Relaxed structures from a DFT study of a Ga vacancy near the interface of Al2O3 on Ga-terminated GaAs(001)

They can include metastable forms and reference structures, such as a clean host or a free molecule. Learned potentials proposed many of the starting structures, and made any amorphous part.

A periodic cell (Al56As48Ga55H2O95, charge -3), relaxed in r2SCAN:
256
Lattice="11.3358 0 0 0 11.3358 0 -0.0466 0.1965 31.2178" pbc="T T T"
Ga 8.669 8.702 0.143
O 1.738 4.117 0.221
Ga 2.599 8.824 0.193
Ga 8.155 2.767 0.27
Ga 5.781 5.547 0.305
Ga 0.143 11.254 0.279
Ga 5.264 0.484 0.474
Ga 2.854 2.922 0.956
As 9.815 4.312 1.366
As 1.263 7.174 1.452
As 7.06 7.287 1.48
As 4.096 10.066 1.683
As 9.893 10.073 1.713
As 1.323 1.35 1.882
As 6.95 1.473 1.87
As 4.356 4.463 1.93
Ga 8.448 5.75 2.906
Ga 11.202 2.972 2.978
Ga 2.678 5.852 3.025
Ga 11.283 8.544 3.034
Ga 5.597 8.618 2.995
Ga 8.435 0.049 3.182
Ga 2.761 0.02 3.271
Ga 5.676 2.979 3.317
As 1.304 4.357 4.429
As 9.83 7.135 4.424
As 4.14 7.24 4.444
As 9.823 1.571 4.488
As 6.98 9.968 4.516
As 4.173 1.517 4.588
As 7.11 4.445 4.551
As 1.298 9.937 4.561
Ga 11.225 0.102 5.908
Ga 2.702 2.947 5.929
Ga 5.557 5.808 5.89
Ga 11.236 5.75 5.894
Ga 8.412 8.535 5.904
Ga 5.588 0.08 5.972
Ga 8.441 2.954 5.965
Ga 2.751 8.582 5.964
As 1.299 1.505 7.337
As 6.999 1.526 7.34
As 4.144 4.373 7.301
As 1.309 7.162 7.327
As 6.969 7.175 7.345
As 9.811 9.998 7.3
As 9.845 4.354 7.36
As 4.148 10.01 7.362
Ga 8.402 0.074 8.746
Ga 5.545 2.941 8.748
Ga 2.716 0.085 8.785
Ga 11.219 2.91 8.787
Ga 8.385 5.745 8.777
Ga 2.72 5.76 8.76
Ga 5.552 8.589 8.791
Ga 11.235 8.599 8.76
As 1.293 4.351 10.146
As 4.13 1.526 10.154
As 9.795 1.475 10.175
As 6.96 4.33 10.182
As 4.11 7.18 10.181
As 9.798 7.187 10.151
As 1.307 9.997 10.203
As 6.976 10.021 10.152
Ga 5.551 0.096 11.58
Ga 11.213 0.08 11.641
Ga 2.68 2.932 11.572
Ga 8.348 2.861 11.62
Ga 5.528 5.766 11.608
Ga 11.217 5.772 11.591
Ga 8.372 8.592 11.591
Ga 2.706 8.569 11.69
As 9.781 4.319 12.938
As 1.289 1.543 13.003
As 4.099 4.318 12.96
As 6.947 7.196 12.984
As 4.182 10.035 13
As 9.805 9.954 13.013
As 6.922 1.466 13.063
As 1.266 7.114 13.069
Ga 8.259 5.628 14.343
Ga 11.186 2.979 14.434
Ga 2.663 11.388 14.404
Ga 8.398 11.355 14.447
Ga 5.466 2.956 14.458
Ga 2.791 5.72 14.503
Ga 5.538 8.572 14.506
Ga 11.213 8.59 14.54
As 9.743 1.541 15.818
As 6.661 4.553 15.793
As 9.687 6.963 15.776
As 3.762 7.538 15.758
As 1.478 9.89 15.829
As 4.018 1.53 15.898
As 1.289 4.311 15.919
As 7.076 9.944 15.977
Ga 0.133 0.171 16.919
Ga 8 2.925 16.863
Ga 5.693 0.264 17.138
Ga 0.041 5.957 17.317
Ga 8.205 8.07 17.36
Ga 2.327 2.632 17.464
Ga 4.916 6.712 17.62
O 0.689 7.564 17.801
O 6.807 1.71 17.909
O 1.221 1.234 18.138
O 6.617 7.47 18.125
H 4.79 5.315 18.384
O 11.062 10.482 18.432
O 8.609 3.597 18.47
O 4.763 10.833 18.616
Al 11.219 8.749 18.722
O 9.43 8.183 18.806
O 2.848 3.683 18.904
O 11.227 4.956 18.902
O 4.35 7.828 19.175
O 2.075 9.96 19.449
Al 7.493 2.351 19.49
Al 1.038 11.344 19.543
Al 9.998 3.772 19.659
Al 3.694 9.485 19.743
Al 6.13 7.661 19.895
Al 5.265 0.433 19.981
Al 4.34 3.656 20.013
O 6.314 3.75 20.099
Al 1.399 4.673 20.064
O 1.951 6.504 20.243
O 6.947 0.621 20.299
O 9.11 2.198 20.277
O 0.325 3.1 20.364
O 7.668 6.845 20.389
O 4.417 1.932 20.514
Al 9.143 7.749 20.544
O 11.224 8.474 20.556
O 6.209 9.275 20.652
Al 7.262 5.176 20.844
Al 3.608 6.808 20.81
O 10.933 11.273 20.817
O 9.089 4.749 20.912
O 1.871 0.911 21.021
O 5.335 6.294 20.972
O 3.204 4.51 21.112
O 8.829 9.356 21.242
O 4.296 10.841 21.161
Al 7.433 10.488 21.307
Al 9.776 1.118 21.385
Al 0.667 7.013 21.385
O 3.643 8.505 21.357
Al 10.511 9.782 21.615
Al 3.46 0.994 21.711
Al 0.941 2.222 21.713
O 0.398 5.24 21.667
O 9.96 7.065 22.093
Al 5.015 9.352 22.239
O 8.598 0.278 22.284
Al 10.049 5.217 22.393
O 6.979 5.212 22.598
O 10.804 1.825 22.663
O 2.138 2.854 22.831
O 3.471 6.444 22.814
Al 3.019 4.553 22.906
O 6.486 10.41 22.92
Al 5.444 6.198 22.985
O 1.078 7.716 22.984
O 6.055 7.947 23.02
O 6.743 2.111 23.261
O 4.015 0.838 23.391
O 9.112 3.836 23.413
O 4.698 4.315 23.424
O 10.813 9.745 23.353
Al 7.324 3.787 23.538
Al 2.738 7.876 23.636
O 3.756 9.425 23.682
Al 7.679 0.384 23.792
Al 10.707 7.583 23.816
Al 9.92 2.435 24.06
O 10.715 5.801 24.051
Al 7.142 8.916 24.06
Al 5.345 1.654 24.204
O 1.539 0.769 24.282
Al 0.412 10.759 24.487
Al 3.096 10.925 24.471
Al 1.625 2.659 24.599
O 2.153 4.487 24.551
O 8.264 10.216 24.604
O 8.825 7.822 24.677
O 8.794 1.416 24.899
O 5.286 6.29 24.857
O 11.231 3.091 25.016
O 1.769 9.823 25.099
O 6.429 0.562 25.236
O 6.784 4.17 25.163
Al 4.97 4.501 25.199
O 4.626 2.688 25.412
Al 10.894 4.803 25.431
O 2.385 7.232 25.401
Al 9.536 9.392 25.471
O 11.072 8.188 25.56
O 6.12 8.973 25.599
O 10.614 10.823 25.826
O 4.019 11.439 25.938
Al 2.305 5.519 25.975
Al 5.808 7.304 26.17
Al 1.396 8.495 26.172
Al 5.663 10.54 26.341
Al 7.799 1.189 26.438
O 2.073 2.352 26.389
O 9.4 5.116 26.363
Al 8.94 7.118 26.471
Al 3.744 1.78 26.576
O 3.844 4.919 26.592
Al 7.57 4.576 26.679
O 0.683 5.266 26.736
O 7.308 6.498 26.706
O 7.947 2.814 27.085
O 8.901 8.932 27.077
O 4.646 7.243 27.516
Al 10.548 11.108 27.549
O 6.682 0.182 27.629
Al 0.89 2.322 27.748
O 2.116 9.01 27.744
O 9.082 0.698 27.835
O 4.853 9.856 27.83
O 6.124 4.536 27.861
O 0.717 0.576 28.008
O 10.703 3.179 28.002
O 9.911 6.924 27.986
Al 10.408 5.195 28.104
O 4.394 1.726 28.197
Al 4.588 5.547 28.211
Al 3.787 8.541 28.352
Al 9.044 2.689 28.465
O 11.024 9.72 28.508
Al 9.669 8.565 28.735
Al 4.884 11.351 28.725
O 8.711 4.53 28.86
Al 1.456 10.369 28.874
O 1.878 2.853 29.114
O 3.147 5.338 29.124
O 3.059 11.317 29.249
Al 7.718 11.476 29.215
Al 7.021 4.91 29.325
Al 3.169 1.742 29.499
O 0.161 5.402 29.551
O 5.769 6.124 29.722
O 8.431 9.852 29.703
Al 1.764 4.599 29.759
O 8.303 1.864 29.902
O 3.548 8.463 30.039
O 6.025 11.47 30.081
H 10.777 0.949 30.364
O 9.8 7.739 30.455
O 1.211 10.161 30.669
O 6.884 4.243 30.944
O 3.942 1.986 31.042
Ga 10.884 6.274 31.115

A periodic cell (Al56As48Ga55H2O95, charge -2, net moment 1 μB), relaxed in r2SCAN:
256
Lattice="11.3358 0 0 0 11.3358 0 -0.0466 0.1965 31.2178" pbc="T T T"
Ga 8.665 8.696 0.153
Ga 2.583 8.825 0.224
Ga 8.16 2.758 0.272
O 1.705 4.078 0.257
Ga 5.79 5.526 0.315
Ga 0.133 11.257 0.295
Ga 5.27 0.481 0.495
Ga 2.855 2.908 0.982
As 9.812 4.308 1.372
As 1.255 7.166 1.46
As 7.057 7.282 1.48
As 4.097 10.068 1.696
As 9.887 10.071 1.721
As 1.323 1.339 1.901
As 6.955 1.478 1.879
As 4.356 4.462 1.935
Ga 8.45 5.754 2.904
Ga 11.21 2.978 2.975
Ga 2.681 5.858 3.024
Ga 11.284 8.547 3.035
Ga 5.6 8.622 2.994
Ga 8.44 0.055 3.186
Ga 2.77 0.021 3.284
Ga 5.682 2.988 3.32
As 1.309 4.366 4.427
As 9.832 7.142 4.423
As 4.143 7.251 4.439
As 9.83 1.581 4.485
As 7.116 4.455 4.549
As 6.982 9.977 4.514
As 4.18 1.528 4.59
As 1.303 9.938 4.563
Ga 11.237 0.116 5.892
Ga 2.713 2.965 5.919
Ga 5.565 5.828 5.872
Ga 11.244 5.764 5.886
Ga 8.422 8.551 5.893
Ga 5.6 0.097 5.965
Ga 8.453 2.969 5.956
Ga 2.761 8.595 5.962
As 1.308 1.522 7.321
As 7.012 1.548 7.333
As 4.156 4.4 7.285
As 1.318 7.177 7.322
As 6.975 7.194 7.329
As 9.825 10.018 7.284
As 9.853 4.373 7.352
As 4.158 10.033 7.355
Ga 8.427 0.099 8.723
Ga 5.565 2.982 8.722
Ga 2.736 5.781 8.743
Ga 11.247 8.624 8.739
Ga 2.733 0.119 8.766
Ga 11.234 2.927 8.763
Ga 8.389 5.769 8.752
Ga 5.572 8.618 8.768
As 4.147 1.579 10.124
As 1.312 4.361 10.123
As 9.802 7.213 10.124
As 7.005 10.048 10.126
As 9.811 1.504 10.162
As 6.976 4.362 10.176
As 4.128 7.212 10.157
As 1.319 10.031 10.182
Ga 5.603 0.172 11.508
Ga 11.213 5.776 11.525
Ga 11.235 0.116 11.617
Ga 8.373 2.896 11.604
Ga 2.707 2.969 11.564
Ga 5.543 5.81 11.583
Ga 2.73 8.612 11.644
Ga 8.394 8.622 11.569
As 9.815 4.345 12.926
As 4.222 10.124 12.906
As 6.944 1.51 13.045
As 1.309 1.575 12.996
As 4.11 4.38 12.954
As 1.258 7.134 12.979
As 6.963 7.234 12.969
As 9.818 10.002 12.994
Ga 8.289 5.659 14.314
Ga 2.762 0.127 14.356
Ga 5.488 3.007 14.428
Ga 11.232 3.018 14.436
Ga 2.729 5.768 14.445
Ga 11.209 8.563 14.448
Ga 5.601 8.731 14.408
Ga 8.415 11.395 14.439
As 3.764 7.67 15.566
As 9.72 7.005 15.738
As 1.55 9.856 15.676
As 9.828 1.536 15.803
As 6.716 4.567 15.767
As 4.048 1.603 15.893
As 1.324 4.351 15.95
As 7.097 9.999 15.976
Ga 0.23 0.14 16.918
Ga 8.035 2.916 16.859
Ga 5.705 0.322 17.142
Ga 0.036 6.002 17.29
Ga 8.257 8.092 17.341
Ga 2.365 2.667 17.527
Ga 4.835 6.924 17.526
O 0.761 7.568 17.809
O 6.857 1.719 17.878
H 4.579 5.471 18.032
O 6.663 7.441 18.007
O 1.284 1.214 18.139
O 11.077 10.487 18.401
O 8.568 3.616 18.466
O 4.71 10.985 18.567
Al 11.306 8.761 18.743
O 9.492 8.179 18.784
O 11.147 4.978 18.862
O 4.462 8.128 18.917
O 2.812 3.693 19.05
Al 7.454 2.357 19.49
O 1.979 9.897 19.478
Al 1.017 11.35 19.559
Al 9.902 3.811 19.67
Al 6.108 7.728 19.754
Al 3.602 9.412 19.772
Al 5.229 0.39 20.013
Al 1.25 4.679 19.996
Al 4.359 3.605 20.114
O 6.255 3.722 20.074
O 6.914 0.618 20.305
O 9.066 2.217 20.288
O 0.277 3.097 20.331
O 1.987 6.403 20.289
O 7.642 6.922 20.351
Al 9.137 7.757 20.521
O 4.397 1.888 20.603
O 5.351 6.25 20.604
O 11.246 8.454 20.571
O 6.208 9.283 20.654
Al 7.078 5.284 20.795
O 10.902 11.271 20.799
O 8.977 4.797 20.894
O 1.837 0.908 21.023
Al 3.632 6.528 21.004
O 4.209 10.755 21.142
O 8.837 9.375 21.202
O 3.443 4.575 21.277
O 3.706 8.324 21.28
Al 7.426 10.481 21.309
Al 9.745 1.12 21.374
Al 0.675 6.992 21.385
O 0.298 5.236 21.598
Al 10.51 9.772 21.606
Al 3.419 0.93 21.742
Al 0.916 2.243 21.696
O 9.92 7.089 22.105
Al 5.017 9.258 22.203
O 8.576 0.277 22.287
Al 9.962 5.233 22.366
O 10.781 1.841 22.641
O 6.846 5.213 22.579
O 2.132 2.84 22.829
O 3.573 6.421 22.938
O 6.475 10.354 22.925
Al 3.087 4.467 23.026
O 1.101 7.646 22.992
O 6.034 7.879 23.069
O 6.706 2.099 23.281
Al 5.454 6.166 23.29
O 10.828 9.704 23.339
O 4.008 0.808 23.413
O 9.052 3.838 23.377
Al 7.263 3.787 23.528
O 4.723 4.286 23.643
O 3.734 9.383 23.63
Al 2.725 7.848 23.705
Al 7.665 0.359 23.8
Al 10.69 7.563 23.806
Al 9.873 2.443 24.035
O 10.693 5.777 24.024
Al 7.13 8.891 24.085
Al 5.333 1.628 24.248
O 1.529 0.725 24.271
Al 0.41 10.713 24.486
Al 3.098 10.876 24.469
Al 1.581 2.61 24.607
O 2.118 4.447 24.584
O 8.268 10.191 24.598
O 8.803 7.797 24.7
O 8.782 1.398 24.892
O 11.197 3.071 24.997
O 5.328 6.258 25.067
O 1.772 9.761 25.083
O 6.427 0.519 25.243
O 6.847 4.179 25.193
Al 5.036 4.436 25.413
Al 10.901 4.791 25.41
O 2.375 7.195 25.441
O 4.687 2.626 25.527
Al 9.523 9.369 25.485
O 11.059 8.153 25.558
O 6.13 8.955 25.643
O 10.621 10.787 25.83
O 4.004 11.387 25.945
Al 2.292 5.479 26.011
Al 1.377 8.465 26.2
Al 5.87 7.32 26.323
Al 7.798 1.166 26.442
O 2.053 2.304 26.388
O 9.424 5.118 26.355
Al 5.663 10.525 26.374
Al 8.984 7.102 26.492
Al 3.717 1.715 26.61
Al 7.63 4.568 26.723
O 3.792 4.869 26.676
O 0.668 5.238 26.745
O 7.362 6.501 26.825
O 7.945 2.787 27.09
O 8.912 8.918 27.096
O 4.633 7.23 27.584
Al 10.547 11.082 27.554
O 6.685 11.5 27.641
O 9.087 0.68 27.835
Al 0.883 2.298 27.766
O 6.09 4.527 27.831
O 2.105 8.997 27.759
O 4.849 9.838 27.86
O 0.713 0.553 28.02
O 10.701 3.163 28.008
O 9.967 6.918 27.994
Al 10.435 5.181 28.094
O 4.373 1.683 28.226
Al 4.552 5.535 28.271
Al 3.767 8.535 28.389
Al 9.045 2.663 28.463
O 11.026 9.702 28.522
O 8.678 4.523 28.796
Al 9.677 8.547 28.754
Al 4.87 11.322 28.769
Al 1.442 10.35 28.902
O 1.874 2.834 29.126
O 3.123 5.337 29.197
Al 7.718 11.461 29.226
Al 6.999 4.891 29.305
O 3.045 11.288 29.287
Al 3.153 1.716 29.532
O 0.146 5.367 29.571
O 5.749 6.09 29.729
O 8.433 9.841 29.712
Al 1.744 4.57 29.8
O 8.306 1.853 29.905
O 3.532 8.464 30.071
O 6.029 11.455 30.103
H 10.779 0.956 30.376
O 9.79 7.724 30.465
O 1.189 10.15 30.694
O 6.896 4.233 30.931
O 3.942 1.976 31.061
Ga 10.873 6.262 31.125

A periodic cell (Al56As48Ga55H2O95, charge -2, net moment 1 μB), relaxed in r2SCAN:
256
Lattice="11.3358 0 0 0 11.3358 0 -0.0466 0.1965 31.2178" pbc="T T T"
O 1.761 4.139 0.227
Ga 8.671 8.707 0.152
Ga 2.599 8.825 0.2
Ga 8.158 2.769 0.274
Ga 5.781 5.547 0.317
Ga 0.143 11.258 0.286
Ga 5.268 0.488 0.479
Ga 2.864 2.93 0.96
As 9.819 4.312 1.369
As 1.269 7.173 1.456
As 7.065 7.288 1.482
As 4.103 10.069 1.683
As 9.9 10.074 1.72
As 1.333 1.355 1.881
As 6.958 1.472 1.873
As 4.365 4.464 1.944
Ga 8.456 5.752 2.905
Ga 11.212 2.976 2.976
Ga 2.685 5.855 3.026
Ga 11.294 8.546 3.035
Ga 5.605 8.623 2.993
Ga 8.446 0.052 3.183
Ga 2.775 0.025 3.267
Ga 5.691 2.98 3.321
As 1.315 4.358 4.429
As 9.843 7.135 4.423
As 4.153 7.243 4.441
As 9.837 1.573 4.487
As 6.992 9.97 4.514
As 4.188 1.517 4.589
As 7.125 4.447 4.551
As 1.317 9.937 4.557
Ga 11.248 0.103 5.892
Ga 2.718 2.95 5.92
Ga 11.249 5.75 5.89
Ga 5.572 5.813 5.879
Ga 8.429 8.539 5.895
Ga 5.609 0.084 5.967
Ga 8.459 2.96 5.962
Ga 2.77 8.585 5.962
As 1.318 1.503 7.326
As 7.021 1.53 7.338
As 4.162 4.377 7.29
As 1.329 7.159 7.322
As 6.987 7.177 7.335
As 9.84 9.999 7.284
As 9.863 4.355 7.363
As 4.173 10.013 7.36
Ga 8.447 0.083 8.722
Ga 5.566 2.954 8.732
Ga 2.738 5.754 8.749
Ga 11.256 8.597 8.744
Ga 2.742 0.092 8.769
Ga 11.24 2.899 8.773
Ga 8.399 5.751 8.765
Ga 5.584 8.596 8.779
As 4.155 1.537 10.139
As 1.319 4.329 10.137
As 9.821 7.186 10.142
As 7.038 10.021 10.125
As 9.828 1.47 10.181
As 6.982 4.334 10.176
As 4.135 7.179 10.163
As 1.331 9.999 10.185
Ga 5.639 0.134 11.509
Ga 2.7 2.917 11.578
Ga 8.379 2.871 11.608
Ga 11.214 5.728 11.55
Ga 5.549 5.774 11.588
Ga 2.732 8.571 11.649
Ga 8.423 8.606 11.587
Ga 11.257 11.405 11.638
As 4.26 10.066 12.893
As 1.286 1.55 13.031
As 4.117 4.328 12.95
As 9.807 4.305 12.952
As 1.257 7.096 13.008
As 6.981 7.205 12.962
As 9.827 9.988 13.042
As 6.966 1.476 13.051
Ga 2.819 0.123 14.302
Ga 8.261 5.615 14.324
Ga 5.529 2.983 14.422
Ga 2.715 5.673 14.443
Ga 5.624 8.668 14.417
Ga 8.499 0.133 14.502
Ga 11.108 2.904 14.516
Ga 11.133 8.472 14.501
As 1.821 9.562 15.435
As 3.893 7.462 15.627
As 6.69 4.558 15.811
As 9.688 6.91 15.816
As 4.101 1.542 15.874
As 1.299 4.272 15.924
As 7.136 9.959 15.944
As 9.892 1.419 16.004
Ga 8.124 2.903 16.794
Ga 5.797 0.287 17.114
Ga 0.098 5.921 17.327
Ga 8.18 8.073 17.342
Ga 1.566 10.639 17.449
Ga 2.411 2.612 17.46
Ga 4.918 6.726 17.614
O 0.676 7.566 17.811
O 6.847 1.725 17.879
O 6.619 7.451 18.124
O 1.554 1.084 18.198
H 4.749 5.334 18.337
O 8.637 3.616 18.447
O -0.012 10.362 18.432
O 4.867 10.878 18.599
O 9.372 8.166 18.85
Al 11.11 8.658 18.759
O 2.896 3.713 18.874
O 11.259 4.949 18.925
O 4.352 7.862 19.12
O 2.307 10.154 19.227
Al 7.525 2.377 19.436
Al 10.021 3.762 19.644
Al 3.888 9.559 19.707
Al 1.032 11.388 19.688
Al 6.102 7.629 19.895
Al 5.282 0.53 19.963
Al 4.327 3.695 20.033
O 6.316 3.754 20.073
Al 1.422 4.663 20.094
O 6.964 0.648 20.291
O 9.122 2.209 20.261
O 1.918 6.52 20.264
O 0.365 3.052 20.351
O 7.619 6.806 20.408
O 4.387 1.973 20.531
Al 9.072 7.719 20.587
O 11.257 8.502 20.586
O 6.175 9.267 20.615
Al 7.298 5.121 20.838
Al 3.553 6.894 20.819
O 10.878 11.262 20.792
O 9.109 4.738 20.905
O 5.244 6.307 20.956
O 1.842 0.845 21.148
O 3.123 4.472 21.124
O 4.341 10.892 21.134
O 3.624 8.597 21.285
O 8.79 9.335 21.261
Al 7.4 10.493 21.294
Al 9.747 1.13 21.39
Al 0.631 6.998 21.423
Al 10.471 9.776 21.634
Al 3.474 1.003 21.735
O 0.401 5.205 21.695
Al 0.934 2.231 21.763
O 9.961 7.043 22.075
Al 4.99 9.359 22.248
O 8.58 0.268 22.277
Al 10.046 5.188 22.409
O 6.945 5.188 22.571
O 10.782 1.822 22.666
O 3.42 6.495 22.797
O 2.13 2.851 22.872
Al 2.963 4.576 22.918
O 6.464 10.405 22.906
Al 5.404 6.194 22.967
O 1.038 7.702 23.022
O 6.036 7.944 22.994
O 6.715 2.103 23.264
O 4.009 0.815 23.404
O 9.087 3.821 23.404
O 4.653 4.359 23.407
O 10.801 9.764 23.356
Al 7.299 3.778 23.538
Al 2.687 7.874 23.711
O 3.725 9.414 23.672
Al 7.666 0.376 23.793
Al 10.675 7.568 23.85
Al 9.902 2.431 24.074
O 10.684 5.786 24.059
Al 7.121 8.907 24.052
Al 5.333 1.63 24.226
O 1.527 0.764 24.317
Al 0.399 10.754 24.505
Al 3.077 10.918 24.486
Al 1.614 2.662 24.634
O 2.118 4.506 24.57
O 8.249 10.201 24.589
O 8.822 7.813 24.668
O 5.261 6.304 24.841
O 8.778 1.404 24.897
O 11.212 3.089 25.022
O 1.754 9.796 25.1
O 6.422 0.55 25.239
O 6.756 4.173 25.155
Al 4.945 4.512 25.185
O 4.593 2.692 25.391
Al 10.88 4.799 25.45
O 2.359 7.228 25.445
Al 9.512 9.389 25.484
O 11.049 8.184 25.578
O 6.101 8.971 25.587
O 10.595 10.815 25.837
O 4.01 11.441 25.942
Al 2.288 5.511 26.016
Al 5.789 7.303 26.165
Al 1.366 8.495 26.21
Al 7.792 1.181 26.448
O 2.063 2.364 26.412
O 9.38 5.116 26.366
Al 5.655 10.534 26.352
Al 8.922 7.108 26.482
Al 3.735 1.786 26.583
O 3.842 4.916 26.588
Al 7.548 4.573 26.676
O 7.286 6.493 26.692
O 0.66 5.263 26.756
O 7.937 2.813 27.077
O 8.872 8.92 27.08
O 4.638 7.244 27.515
O 6.678 0.176 27.63
Al 10.541 11.111 27.56
O 9.074 0.7 27.836
Al 0.88 2.323 27.773
O 2.108 9.014 27.761
O 4.842 9.855 27.834
O 6.112 4.532 27.863
O 0.71 0.575 28.016
O 10.691 3.177 28.01
O 9.891 6.92 27.996
Al 10.389 5.192 28.123
O 4.389 1.726 28.2
Al 4.578 5.549 28.215
Al 3.781 8.537 28.362
Al 9.029 2.688 28.466
O 11.014 9.713 28.503
Al 9.654 8.564 28.743
Al 4.87 11.347 28.735
O 8.696 4.525 28.862
Al 1.449 10.371 28.887
O 1.873 2.856 29.132
O 3.104 5.366 29.08
Al 7.708 11.474 29.224
Al 7.005 4.9 29.331
O 3.052 11.322 29.259
Al 3.167 1.746 29.51
O 0.144 5.398 29.565
O 5.742 6.106 29.727
O 8.428 9.852 29.707
Al 1.754 4.609 29.764
O 8.291 1.864 29.903
O 3.552 8.466 30.049
O 6.019 11.468 30.083
H 10.774 0.949 30.369
O 9.797 7.742 30.461
O 1.205 10.158 30.676
O 3.951 1.994 31.045
O 6.885 4.246 30.954
Ga 10.879 6.28 31.127
